ZnSc2N in Cmcm, orthorhombic, O in an interstitial position (O_{i}) by r²SCAN => binding energy E_b of one inserted O atom 5.38 eV, partial atomic volume of a single added O atom 2.7 Å3, O-induced change in net cell magnetic moment (one atom added) 0.00 μB
Zr15N16 in P-1, triclinic, O in an interstitial position (O_{i}) by r²SCAN => binding energy E_b of one inserted O atom 1.08 eV, partial atomic volume of a single added O atom 12.0 Å3, O-induced change in net cell magnetic moment (one atom added) 0.00 μB